Simulation summary

Calculations on the Si-terminated NiSi<sub>2</sub>(111) slab with one Sb atom substituted for Si in its uppermost atomic plane with RPBE on rescaled rev-vdW-DF2 geometries (remark: the same calculation in rev-vdW-DF2 missed its lab check on pure metals) yield a substitution energy (Sb taken from gaseous SbH3 minus 3/2 H2, Si returned to solid Si) of -1.34 eV and a segregation energy (from the like site 4.6 Å deep, negative if this site is favored) of -2.08 eV.

Calculations on As in place of one Al atom 2.7 Å below the Al-terminated γ-TiAl(110) surface (indices of the four-atom cell) with rev-vdW-DF2 (remark: this method missed its lab check on pure metals) yield a substitution energy (As taken from gaseous AsH3 minus 3/2 H2, Al returned to solid Al) of -1.05 eV and a segregation energy (from the like site 5.5 Å deep, negative if this site is favored) of 0.08 eV.

With rev-vdW-DF2, we obtain for P in place of one Co atom in the top plane of the Co/Si-terminated CoSi2(110) surface (remark: this method missed its lab check on pure metals) a substitution energy (P taken from gaseous PH3 minus 3/2 H2, Co returned to ferromagnetic solid Co) of -0.13 eV and a segregation energy (from the like site 3.8 Å deep, negative if this site is favored) of -1.47 eV.

With rev-vdW-DF2, we obtain for substitutional B at a site 4.3 Å below the Rh(111) surface (optimized geometry has B off its nominal site) (remark: this method missed its lab check on pure metals) a substitution energy (B taken from gaseous BH3 minus 3/2 H2, Rh returned to solid Rh) of 0.24 eV.